Relaxed structures from a DFT study of Al(C2H5)2F adsorbed on Al-terminated D023-ZrAl3(110)

They can include metastable forms and reference structures, such as a clean host or a free molecule. Learned potentials proposed many of the starting structures, and made any amorphous part.

A slab (Al67C4FH10Zr18), relaxed in rev-vdW-DF2 with the first 48 atoms held:
100
Lattice="12.1265 0 0 -0.2084 12.1247 0 0 0 27.5" pbc="T T F"
Al 6.063 0 6
Al 0.993 1.01 6
Al 8.05 2.021 6
Al 2.979 3.031 6
Al 10.036 4.042 6
Al 4.966 5.052 6
Al -0.104 6.062 6
Al 6.952 7.073 6
Al 1.882 8.083 6
Al 8.938 9.094 6
Al 3.869 10.104 6
Al 10.925 11.114 6
Al 3.529 0.505 7.417
Zr 10.662 1.439 7.417
Zr 5.437 2.602 7.417
Al 0.444 3.537 7.417
Al 7.502 4.546 7.417
Zr 2.508 5.481 7.417
Zr 9.41 6.644 7.417
Al 4.416 7.579 7.417
Al 11.474 8.588 7.417
Zr 6.481 9.523 7.417
Zr 1.256 10.685 7.417
Al 8.389 11.62 7.417
Al 6.063 0 8.834
Al 0.993 1.01 8.834
Al 8.05 2.021 8.834
Al 2.979 3.031 8.834
Al 10.036 4.042 8.834
Al 4.966 5.052 8.834
Al -0.104 6.062 8.834
Al 6.952 7.073 8.834
Al 1.882 8.083 8.834
Al 8.938 9.094 8.834
Al 3.869 10.104 8.834
Al 10.925 11.114 8.834
Zr 3.451 0.581 10.25
Al 10.584 1.516 10.25
Al 5.515 2.525 10.25
Zr 0.522 3.46 10.25
Zr 7.423 4.623 10.25
Al 2.43 5.558 10.25
Al 9.488 6.567 10.25
Zr 4.495 7.502 10.25
Zr 11.396 8.665 10.25
Al 6.403 9.599 10.25
Al 1.334 10.608 10.25
Zr 8.467 11.543 10.25
Al 8.052 2.022 11.582
Al 10.032 4.036 11.585
Al 12.016 6.063 11.584
Al 1.885 8.088 11.571
Al 3.861 10.094 11.622
Al 5.85 12.119 11.574
Al 2.989 3.039 11.673
Al 4.986 5.075 11.723
Al 6.933 7.06 11.722
Al 8.944 9.101 11.71
Al 10.917 11.103 11.707
Al 1.02 1.033 11.751
Zr 10.66 1.428 13.049
Zr 5.461 2.598 13.035
Zr 2.494 5.494 13.047
Zr 9.407 6.623 13.046
Zr 6.467 9.537 13.049
Zr 1.252 10.658 13.08
Al 3.449 0.578 13.39
Al 0.531 3.433 13.404
Al 7.442 4.606 13.414
Al 4.451 7.557 13.424
Al 11.372 8.637 13.359
Al 8.438 11.563 13.378
Al 6.1 0.022 14.214
Al 8.07 2.022 14.232
Al 10.052 4.021 14.24
Al 12.001 6.043 14.236
Al 1.831 8.031 14.197
Al 3.036 3.07 14.448
Al 3.966 10.168 14.371
Al 4.983 5.076 14.541
Al 6.926 7.065 14.541
Al 8.929 9.1 14.514
Al 10.873 11.116 14.498
Al 0.927 0.976 14.816
Al 1.543 10.373 15.846
F 3.403 10.362 16.147
C 1.048 1.401 16.8
H 0.491 2.351 16.901
H 3.018 2.351 17.007
H 11.123 8.917 17.156
H 3.039 0.621 17.348
H 0.439 0.651 17.336
C 2.425 1.531 17.457
H 10.927 10.635 17.547
C 0.878 9.929 17.652
C 11.494 9.725 17.809
H 1.419 9.013 17.956
H 1.238 10.717 18.338
H 2.356 1.755 18.535
H 11.213 9.464 18.843

A slab (Al67C4FH10Zr18), relaxed in rev-vdW-DF2 with the first 48 atoms held:
100
Lattice="12.1265 0 0 -0.2084 12.1247 0 0 0 27.5" pbc="T T F"
Al 6.063 0 6
Al 0.993 1.01 6
Al 8.05 2.021 6
Al 2.979 3.031 6
Al 10.036 4.042 6
Al 4.966 5.052 6
Al -0.104 6.062 6
Al 6.952 7.073 6
Al 1.882 8.083 6
Al 8.938 9.094 6
Al 3.869 10.104 6
Al 10.925 11.114 6
Al 3.529 0.505 7.417
Zr 10.662 1.439 7.417
Zr 5.437 2.602 7.417
Al 0.444 3.537 7.417
Al 7.502 4.546 7.417
Zr 2.508 5.481 7.417
Zr 9.41 6.644 7.417
Al 4.416 7.579 7.417
Al 11.474 8.588 7.417
Zr 6.481 9.523 7.417
Zr 1.256 10.685 7.417
Al 8.389 11.62 7.417
Al 6.063 0 8.834
Al 0.993 1.01 8.834
Al 8.05 2.021 8.834
Al 2.979 3.031 8.834
Al 10.036 4.042 8.834
Al 4.966 5.052 8.834
Al -0.104 6.062 8.834
Al 6.952 7.073 8.834
Al 1.882 8.083 8.834
Al 8.938 9.094 8.834
Al 3.869 10.104 8.834
Al 10.925 11.114 8.834
Zr 3.451 0.581 10.25
Al 10.584 1.516 10.25
Al 5.515 2.525 10.25
Zr 0.522 3.46 10.25
Zr 7.423 4.623 10.25
Al 2.43 5.558 10.25
Al 9.488 6.567 10.25
Zr 4.495 7.502 10.25
Zr 11.396 8.665 10.25
Al 6.403 9.599 10.25
Al 1.334 10.608 10.25
Zr 8.467 11.543 10.25
Al 6.064 0.008 11.581
Al 8.045 2.011 11.568
Al 10.028 4.039 11.586
Al -0.103 6.063 11.586
Al 1.88 8.076 11.587
Al 3.867 10.104 11.586
Al 0.99 1.009 11.695
Al 2.971 3.018 11.713
Al 4.986 5.079 11.746
Al 6.963 7.086 11.671
Al 8.959 9.117 11.726
Al 10.907 11.094 11.722
Zr 10.638 1.446 13.042
Zr 9.434 6.639 13.037
Zr 6.467 9.549 13.046
Zr 1.263 10.659 13.043
Zr 5.439 2.602 13.087
Zr 2.501 5.467 13.054
Al 3.428 0.581 13.362
Al 0.491 3.466 13.428
Al 7.405 4.657 13.404
Al 4.491 7.5 13.379
Al 11.418 8.642 13.404
Al 8.443 11.569 13.427
Al 8.079 2.054 14.203
Al 10.032 4.05 14.234
Al -0.091 6.056 14.238
Al 1.897 8.058 14.241
Al 3.857 10.104 14.238
Al 5.832 12.114 14.22
Al 6.998 7.13 14.442
Al 0.961 0.981 14.478
Al 8.96 9.111 14.544
Al 10.91 11.091 14.54
Al 2.908 3.046 14.613
Al 4.904 5.1 14.76
Al 5.312 2.467 15.875
F 3.499 2.575 16.35
C 5.051 5.466 16.768
H 4.417 6.365 16.887
H 6.902 6.637 16.945
H 6.487 12.055 17.145
H 7.143 4.899 17.171
H 4.528 4.684 17.346
C 6.438 5.722 17.367
H 7.27 2.384 17.527
C 6.221 2.038 17.576
C 6.184 0.537 17.914
H 5.152 0.158 17.989
H 5.744 2.621 18.383
H 6.403 5.878 18.459
H 6.683 0.317 18.872

A slab (Al67C4FH10Zr18), relaxed in rev-vdW-DF2 with the first 48 atoms held:
100
Lattice="12.1265 0 0 -0.2084 12.1247 0 0 0 27.5" pbc="T T F"
Al 6.063 0 6
Al 0.993 1.01 6
Al 8.05 2.021 6
Al 2.979 3.031 6
Al 10.036 4.042 6
Al 4.966 5.052 6
Al -0.104 6.062 6
Al 6.952 7.073 6
Al 1.882 8.083 6
Al 8.938 9.094 6
Al 3.869 10.104 6
Al 10.925 11.114 6
Al 3.529 0.505 7.417
Zr 10.662 1.439 7.417
Zr 5.437 2.602 7.417
Al 0.444 3.537 7.417
Al 7.502 4.546 7.417
Zr 2.508 5.481 7.417
Zr 9.41 6.644 7.417
Al 4.416 7.579 7.417
Al 11.474 8.588 7.417
Zr 6.481 9.523 7.417
Zr 1.256 10.685 7.417
Al 8.389 11.62 7.417
Al 6.063 0 8.834
Al 0.993 1.01 8.834
Al 8.05 2.021 8.834
Al 2.979 3.031 8.834
Al 10.036 4.042 8.834
Al 4.966 5.052 8.834
Al -0.104 6.062 8.834
Al 6.952 7.073 8.834
Al 1.882 8.083 8.834
Al 8.938 9.094 8.834
Al 3.869 10.104 8.834
Al 10.925 11.114 8.834
Zr 3.451 0.581 10.25
Al 10.584 1.516 10.25
Al 5.515 2.525 10.25
Zr 0.522 3.46 10.25
Zr 7.423 4.623 10.25
Al 2.43 5.558 10.25
Al 9.488 6.567 10.25
Zr 4.495 7.502 10.25
Zr 11.396 8.665 10.25
Al 6.403 9.599 10.25
Al 1.334 10.608 10.25
Zr 8.467 11.543 10.25
Al 6.066 0.005 11.633
Al 8.053 2.018 11.559
Al 10.033 4.044 11.577
Al -0.101 6.065 11.586
Al 1.88 8.075 11.584
Al 3.872 10.1 11.569
Al 0.993 1.01 11.695
Al 2.968 3.014 11.719
Al 4.974 5.069 11.707
Al 6.94 7.069 11.718
Al 8.944 9.114 11.727
Al 10.901 11.095 11.723
Zr 10.649 1.451 13.047
Zr 5.466 2.608 13.033
Zr 9.426 6.647 13.043
Zr 1.256 10.66 13.034
Zr 2.514 5.468 13.077
Zr 6.459 9.54 13.058
Al 3.473 0.556 13.332
Al 7.451 4.638 13.366
Al 4.477 7.516 13.407
Al 11.402 8.652 13.423
Al 8.404 11.592 13.441
Al 0.538 3.444 13.489
Al 8.072 2.071 14.184
Al 10.053 4.055 14.219
Al -0.099 6.059 14.237
Al 1.875 8.068 14.236
Al 3.848 10.08 14.202
Al 6.001 0.024 14.421
Al 0.985 0.96 14.482
Al 4.982 5.062 14.506
Al 6.95 7.074 14.534
Al 8.934 9.121 14.549
Al 10.9 11.102 14.543
Al 3.018 3 14.637
Al 5.438 2.192 15.96
F 3.594 2.417 16.322
H 6.206 11.39 16.368
C 5.856 0.176 16.68
H 8.044 4.056 16.663
H 3.666 11.371 16.817
H 6.606 0.648 17.343
H 5.665 4.269 17.43
H 8.223 2.509 17.514
C 6.161 3.28 17.458
C 7.679 3.47 17.525
C 4.419 11.833 17.478
H 4.123 0.545 17.983
H 4.688 11.093 18.247
H 5.794 2.802 18.388
H 8.001 4.006 18.434

A slab (Al67C4FH10Zr18), relaxed in rev-vdW-DF2 with the first 48 atoms held:
100
Lattice="12.1265 0 0 -0.2084 12.1247 0 0 0 27.5" pbc="T T F"
Al 6.063 0 6
Al 0.993 1.01 6
Al 8.05 2.021 6
Al 2.979 3.031 6
Al 10.036 4.042 6
Al 4.966 5.052 6
Al -0.104 6.062 6
Al 6.952 7.073 6
Al 1.882 8.083 6
Al 8.938 9.094 6
Al 3.869 10.104 6
Al 10.925 11.114 6
Al 3.529 0.505 7.417
Zr 10.662 1.439 7.417
Zr 5.437 2.602 7.417
Al 0.444 3.537 7.417
Al 7.502 4.546 7.417
Zr 2.508 5.481 7.417
Zr 9.41 6.644 7.417
Al 4.416 7.579 7.417
Al 11.474 8.588 7.417
Zr 6.481 9.523 7.417
Zr 1.256 10.685 7.417
Al 8.389 11.62 7.417
Al 6.063 0 8.834
Al 0.993 1.01 8.834
Al 8.05 2.021 8.834
Al 2.979 3.031 8.834
Al 10.036 4.042 8.834
Al 4.966 5.052 8.834
Al -0.104 6.062 8.834
Al 6.952 7.073 8.834
Al 1.882 8.083 8.834
Al 8.938 9.094 8.834
Al 3.869 10.104 8.834
Al 10.925 11.114 8.834
Zr 3.451 0.581 10.25
Al 10.584 1.516 10.25
Al 5.515 2.525 10.25
Zr 0.522 3.46 10.25
Zr 7.423 4.623 10.25
Al 2.43 5.558 10.25
Al 9.488 6.567 10.25
Zr 4.495 7.502 10.25
Zr 11.396 8.665 10.25
Al 6.403 9.599 10.25
Al 1.334 10.608 10.25
Zr 8.467 11.543 10.25
Al 6.064 0.003 11.586
Al 8.044 2.019 11.587
Al 10.04 4.041 11.588
Al -0.099 6.063 11.573
Al 1.88 8.08 11.574
Al 3.868 10.1 11.587
Al 0.993 1.008 11.698
Al 2.966 3.022 11.71
Al 4.981 5.069 11.722
Al 6.963 7.08 11.68
Al 8.962 9.113 11.724
Al 10.906 11.095 11.723
Zr 10.637 1.444 13.04
Zr 9.438 6.632 13.044
Zr 6.477 9.547 13.034
Zr 1.265 10.658 13.043
Zr 5.427 2.604 13.061
Zr 2.516 5.479 13.086
Al 3.461 0.551 13.427
Al 0.522 3.444 13.386
Al 7.44 4.614 13.415
Al 4.515 7.501 13.387
Al 11.421 8.639 13.429
Al 8.448 11.562 13.406
Al 6.059 0.013 14.238
Al 8.034 2.026 14.241
Al 10.043 4.033 14.238
Al -0.097 6.035 14.213
Al 1.908 8.086 14.215
Al 3.876 10.098 14.235
Al 6.994 7.111 14.441
Al 0.961 0.972 14.476
Al 8.954 9.113 14.542
Al 10.905 11.096 14.54
Al 2.983 2.958 14.596
Al 5.023 5.043 14.672
Al 2.787 5.319 16.014
F 2.648 3.475 16.37
H 5.847 4.618 16.832
C 4.957 5.278 16.82
H 6.215 7.071 16.922
H 0.755 6.068 17.252
H 4.517 7.393 17.27
C 5.317 6.649 17.407
H 1.984 7.302 17.442
H 4.307 4.728 17.53
C 1.827 6.208 17.498
H 5.54 6.59 18.485
C 2.102 5.692 18.917
H 1.946 4.604 18.987
H 3.137 5.896 19.231
H 1.442 6.165 19.662

A slab (Al67C4FH10Zr18), relaxed in rev-vdW-DF2 with the first 48 atoms held:
100
Lattice="12.1265 0 0 -0.2084 12.1247 0 0 0 27.5" pbc="T T F"
Al 6.063 0 6
Al 0.993 1.01 6
Al 8.05 2.021 6
Al 2.979 3.031 6
Al 10.036 4.042 6
Al 4.966 5.052 6
Al -0.104 6.062 6
Al 6.952 7.073 6
Al 1.882 8.083 6
Al 8.938 9.094 6
Al 3.869 10.104 6
Al 10.925 11.114 6
Al 3.529 0.505 7.417
Zr 10.662 1.439 7.417
Zr 5.437 2.602 7.417
Al 0.444 3.537 7.417
Al 7.502 4.546 7.417
Zr 2.508 5.481 7.417
Zr 9.41 6.644 7.417
Al 4.416 7.579 7.417
Al 11.474 8.588 7.417
Zr 6.481 9.523 7.417
Zr 1.256 10.685 7.417
Al 8.389 11.62 7.417
Al 6.063 0 8.834
Al 0.993 1.01 8.834
Al 8.05 2.021 8.834
Al 2.979 3.031 8.834
Al 10.036 4.042 8.834
Al 4.966 5.052 8.834
Al -0.104 6.062 8.834
Al 6.952 7.073 8.834
Al 1.882 8.083 8.834
Al 8.938 9.094 8.834
Al 3.869 10.104 8.834
Al 10.925 11.114 8.834
Zr 3.451 0.581 10.25
Al 10.584 1.516 10.25
Al 5.515 2.525 10.25
Zr 0.522 3.46 10.25
Zr 7.423 4.623 10.25
Al 2.43 5.558 10.25
Al 9.488 6.567 10.25
Zr 4.495 7.502 10.25
Zr 11.396 8.665 10.25
Al 6.403 9.599 10.25
Al 1.334 10.608 10.25
Zr 8.467 11.543 10.25
Al 6.066 0.003 11.585
Al 8.043 2.019 11.583
Al 10.036 4.044 11.559
Al -0.097 6.063 11.65
Al 1.878 8.088 11.559
Al 3.87 10.102 11.584
Al 0.993 1.013 11.699
Al 2.959 3.017 11.723
Al 4.981 5.059 11.697
Al 6.951 7.062 11.713
Al 8.961 9.1 11.725
Al 10.907 11.091 11.723
Zr 10.639 1.438 13.035
Zr 2.514 5.514 13.033
Zr 6.485 9.541 13.042
Zr 1.266 10.679 13.049
Zr 5.422 2.606 13.073
Zr 9.432 6.62 13.056
Al 0.49 3.496 13.337
Al 7.434 4.608 13.403
Al 4.511 7.533 13.365
Al 11.451 8.598 13.44
Al 8.455 11.55 13.421
Al 3.438 0.597 13.492
Al 6.058 0.005 14.237
Al 8.03 2.01 14.233
Al 9.998 4.012 14.184
Al 1.936 8.117 14.186
Al 3.881 10.119 14.232
Al 0.951 1.017 14.491
Al 4.977 5.064 14.481
Al -0.097 6.004 14.483
Al 6.963 7.075 14.517
Al 8.968 9.089 14.542
Al 10.915 11.088 14.542
Al 2.946 3.073 14.653
Al 2.179 5.547 15.901
F 2.407 3.728 16.348
H 11.19 5.216 16.615
C -0.013 5.822 16.634
H 11.008 7.699 16.754
H 3.417 7.495 17.042
H 5.071 5.534 17.124
H 0.582 7.861 17.209
H 0.607 5.209 17.325
C 11.837 7.19 17.274
C 3.103 6.494 17.39
C 4.327 5.73 17.921
H 2.398 6.675 18.22
H 4.049 4.75 18.339
H 11.563 7.105 18.337
H 4.861 6.292 18.705
